Formula, Theory, Energy relative to the diamond structure [meV/atom]
BC8 Sn, GFN1-xTB (tight binding), 61.93